Task: estimate the SevenNet-0 (machine-learned potential) result for the Rh-Al compound Rh₂Al₅ (P6₃/mmc, no. 194).
Answer: E_form -0.8 eV per atom

Task: estimate the MACE-MPA-0 (machine-learned potential) result for the Sr-Mg-Au compound SrMg₂Au (Cmcm, no. 63).
Answer: volume 27 A^3/atom